Calculated properties

## RbEuS2O8 (C2/c)
r²SCAN results
bulk modulus K: 34 GPa

## AlGaCu (F-43m)
r²SCAN results
bulk modulus K: 106 GPa

## In4Mg7Ca3 (C2/m)
r²SCAN results
bulk modulus K: 38 GPa

## VSrBaS4 (P2_1/m)
r2SCAN+rVV10 results
bulk modulus K: 37 GPa

## Zr2GaGe (P21/m)
r²SCAN results
bulk modulus K: 129 GPa

## magnesium indium selenide (R-3m)
r2SCAN+rVV10 results
bulk modulus K: 34 GPa

## OsK4O4 (C2/m)
r²SCAN results
bulk modulus K: 34 GPa

## In4Pt2LaSr (Amm2)
r²SCAN results
bulk modulus K: 72 GPa

## In2Pd3Zr (P-3m1)
r²SCAN results
bulk modulus K: 143 GPa

## Zn2TaHf3 (P4/mmm)
r²SCAN results
bulk modulus K: 130 GPa

## beryllium monosulfide (P6_3mc)
r²SCAN results
bulk modulus K: 97 GPa
experiment: BeS (F-43m): bulk modulus 105 GPa

## Zr4C2SbSe (P-6m2)
r²SCAN results
bulk modulus K: 151 GPa